Computed values

* pristine NiSi(010) in the Pnma setting with b as the smallest lattice parameter, surface Ni atom (bonded to 4 Si, and to C of the adsorbate; 0.2 Å above the adsorbate-free surface's top heavy atom) beside intact adsorbed Mo(CO)6, adsorbed at a surface density of 0.89 × 10¹⁴ per cm²: PBEsol ΔSCF on r2SCAN+rVV10 geometries (remark: its lab check passed, but had no case like this; the thin slab distorts; the surface is metastable, as it has a lower form; at best metastable, as a reacted form is lower; a bond of the surface opens) core-level Ni 2p3/2 binding-energy shift (relative to the substrate's own line) -0.03 eV